r2SCAN run on ordered Hf₀.₅Zr₀.₅O₂ (space group #115), neutral interstitial zirconium, 24-atom supercell, referenced to the pure elements (remark: doubtful: it includes the strain energy of another functional's geometry) finished: formation enthalpy = 4.2 eV
PBEsol run on Cu₂InGaO₄ (space group #164) finished: lowest zone-centre optic mode frequency (negative when imaginary) = 39.72 cm⁻¹
PBEsol run on VRuSi (space group #216), (110)-oriented surface, slab thickness = 4.0 Å finished: electronic DOS in a window of about ±0.2 eV centered on the Fermi energy = 1.444 states/eV per atom
PBE+D3(BJ) run on In₃PAs₂ (space group #156), (112̄0)-oriented surface, slab thickness = 8.6 Å finished: ionization potential (IP) = 4.9 eV